When Mg2Cd3S4Se in Imm2 (fixed Mg2Zn3S4Se cell) is calculated with HSE06, the calculated energy gap is 3.14 eV. When cotunnite HfO2 in Pnma (+3% biaxial strain in the (001) plane) is calculated with r2SCAN, the calculated energy gap is 4.05 eV. As measured, unstrained HfO2 (phase not stated) has a band gap of 5.8 eV (approximate value). When Sc2CuInO5 in P3m1 (pressure: 9 GPa) is calculated with Hartree-Fock, the calculated energy gap is 8.28 eV. When TiVCr2N4 in Pmm2 is calculated with HSE06 (remark: doubtful), the calculated energy gap is 0.00 eV. We ran vdW-DF-C09 on ε-Ag3Sn in Pmmn (under biaxial strain of -2% in the (100) plane) and found that its calculated energy gap is 0.00 eV. In the lab, unstrained Ag3Sn (Pmmn) shows a band gap of 0 eV (a metal, no gap). We ran r2SCAN on Li5PS4Cl2 in Amm2 and found that its calculated energy gap is 3.00 eV. We ran evGW@r2SCAN on C14H14N4O6 in P-1 (at 6 GPa) and found that its calculated energy gap is 4.98 eV. When TaHf2S2Se4 in Cm is calculated with r2SCAN, the calculated energy gap is 0.00 eV. When Mg2CdZnTe4 in I-42m (+2% biaxial strain in the (001) plane, other dimensions held) is calculated with PBEsol, the calculated energy gap is 1.38 eV. We ran HSE06 on Ni7Ge in P-6m2 (under biaxial strain of +1.2% in the (0001) plane) and found that its calculated energy gap is 0.00 eV. When La2RhIn4Ge2 in I4/mmm is calculated with r2SCAN+D3(BJ)+SOC, the calculated energy gap is 0.00 eV. We ran LDA (VWN) on Pu2Pt2Sn in P4/mbm and found that its calculated energy gap is 0.00 eV. When MgZrIrCo in P4_2/mmc is calculated with PBEsol+DMFT, the calculated energy gap is 0.00 eV. We ran WC on Mg3Nb6O11 in P-3m1 and found that its calculated energy gap is 0.15 eV. We ran PBEsol on NiAg4Al5 in P3m1 (under biaxial strain of -3% in the (0001) plane) and found that its calculated energy gap is 0.00 eV. We ran vdW-DF3-opt1 on WPdSi in Pnma and found that its calculated energy gap is 0.00 eV. When YCuGa in C2/m is calculated with HSE12s+SOC, the calculated energy gap is 0.00 eV. We ran PBEsol on Y2ScAlN4 in I-4m2 and found that its calculated energy gap is 0.38 eV. We ran PBEsol on AgGaTe2 in I4/mcm and found that its calculated energy gap is 0.00 eV. Measurements on AgGaTe2 (chalcopyrite, I-42d) find a band gap of 1.32 eV (300 K). We ran HSE06 on purple plague (AuAl2) in Fm-3m (-1% uniaxial strain along [110]) and found that its calculated energy gap is 0.00 eV. Experiment gives unstrained AuAl2 (Fm-3m) a band gap of 0 eV (a metal, no gap). When CdN3 in P2_1/c is calculated with GLLB-SC, the calculated energy gap is 2.03 eV. When CaTiGe2O7 in C2 ((001) in-plane biaxial strain of +1%, no out-of-plane cell relaxation) is calculated with HSE06, the calculated energy gap is 4.89 eV. We ran MN12-SX on MgWN2 in P6_3/mmc ((0001) in-plane biaxial strain of +2%, no out-of-plane cell relaxation) and found that its calculated energy gap is 1.26 eV. When ordered Cd0.6Hg0.4Se in Imm2 is calculated with HSE06, the calculated energy gap is 0.74 eV.